{"formula": "hexagonal Be₂Li₂PAs", "sg": "P6̄m2, hexagonal", "xc": "LDA", "hole mass (harmonic mean over directions) [m_e]": 0.379}